First-principles data

With r2SCAN+rVV10, we obtain for CaYBiSe4 (P2/m) a mean on site force constant (Ca) of 70 N/m, a mean on site force constant (Y) of 111 N/m, a mean on site force constant (Bi) of 103 N/m and a mean on site force constant (Se) of 85 N/m. With DFT-r2SCAN, we obtain for YNi5 (P6/mmm) a mean on site force constant (Y) of 108 N/m and a mean on site force constant (Ni) of 150 N/m. With DFT-r2SCAN, we obtain for Bi3Al5O12 (Ia-3d) a mean on site force constant (Bi) of 187 N/m, a mean on site force constant (Al) of 351 N/m and a mean on site force constant (O) of 218 N/m. Calculations on C6H4Cl2MnN2 (P21/c) with r2SCAN+rVV10 yield a mean on site force constant (Mn) of 97 N/m, a mean on site force constant (C) of 816 N/m, a mean on site force constant (N) of 633 N/m, a mean on site force constant (H) of 232 N/m and a mean on site force constant (Cl) of 64 N/m. With DFT-r2SCAN, we obtain for sodalite-type Cd4Al6O12S a mean on site force constant (Cd) of 134 N/m, a mean on site force constant (Al) of 468 N/m, a mean on site force constant (O) of 287 N/m and a mean on site force constant (S) of 121 N/m. Calculations on Mg2CrWO6 (P1) with r2SCAN+U yield a mean on site force constant (Mg) of 171 N/m, a mean on site force constant (Cr) of 337 N/m, a mean on site force constant (W) of 558 N/m and a mean on site force constant (O) of 226 N/m. With r2SCAN+rVV10, we obtain for CsRbVS3 (C2/m) a mean on site force constant (Cs) of 29 N/m, a mean on site force constant (Rb) of 31 N/m, a mean on site force constant (V) of 364 N/m and a mean on site force constant (S) of 126 N/m. Calculations on Cu2MnSnTe2Se2 (C2) with r2SCAN+rVV10 yield a mean on site force constant (Cu) of 65 N/m, a mean on site force constant (Mn) of 93 N/m, a mean on site force constant (Sn) of 153 N/m, a mean on site force constant (Te) of 120 N/m and a mean on site force constant (Se) of 122 N/m. With DFT-r2SCAN, we obtain for Hf2Si (I4/mcm) a mean on site force constant (Hf) of 184 N/m and a mean on site force constant (Si) of 175 N/m. With DFT-r2SCAN, we obtain for CaGa4O7 (C2/c) a mean on site force constant (Ca) of 134 N/m, a mean on site force constant (Ga) of 378 N/m and a mean on site force constant (O) of 256 N/m. Calculations on Sr6InCr(BO3)6 (R-3) with r2SCAN+U yield a mean on site force constant (Sr) of 119 N/m, a mean on site force constant (In) of 263 N/m, a mean on site force constant (Cr) of 386 N/m, a mean on site force constant (B) of 615 N/m and a mean on site force constant (O) of 306 N/m. With DFT-r2SCAN, we obtain for beta-K2SO4-type Cs2SeO4 (Pnma) a mean on site force constant (Cs) of 33 N/m, a mean on site force constant (Se) of 943 N/m and a mean on site force constant (O) of 239 N/m.